DFT results

According to r²SCAN, interstitial O at the coincidence interface of RuAl(110) with O-terminated α-quartz SiO2(0001) (one solute atom per 1.26 nm², matched at 10:6 surface cells, rotated by 0°, SiO2 strained by 1.1% and -1%) (remark: not checked against measurements; an idealized interface, with no sites tried inside the SiO2; the partner has distorted; may not be fully relaxed; the host has moments that may be an artifact; the interface was relaxed in a higher electronic state) has a ground-state-site segregation energy from an interstitial site in bulk RuAl (negative if energetically favourable) of -3.16 eV.